First-principles data

zinc-blende BAs, Sb dopant on a B site, charge +1, 1 unpaired electron, no free-carrier scattering, 1e20 defects/cm³ | HSE06 (partly with r²SCAN force constants) + T-matrix and Boltzmann transport (remark: the same calculation in r2SCAN missed its lab check on dopants that give free carriers; leaves out scattering by the defect's spin or reorientation; from a small supercell, whose images affect the defect strongly) | κ$_L$ reduction at 300 K: 93 % | added lattice thermal resistivity Δ(1/κ$_L$) at 300 K: 8.0 m K/kW
the aqueous oxidation of the Si-Ge bond of SiH2(OH)-Ge(GeH3)3 (a cluster model of SiGe) by peracetic acid, 3 further explicit waters, etchant at 1 mol/L, multistep oxidation | ωB97M-V/C-PCM//B3LYP-D4 (remark: this method missed its lab check; ωB97M-V's barriers for Ge and SiGe are far above those from measured etch rates) | overall free-energy barrier ΔG‡ (25 °C, largest climb from the reactants or any earlier minimum): 90.6 kJ/mol | log₁₀(k$_{TST}$/s⁻¹) per bond (25 °C, [etchant] = 1 M): -3.1